| formula | symmetry | case | theory | relative energy E_rel (reference: P4̄3m ordering) [meV/atom] |
|---|---|---|---|---|
| ordered Hg₀.₂₅Zn₀.₇₅S | Amm2 | Ima2 order | PET-OMAD-S (machine-learned potential) | 7.622 |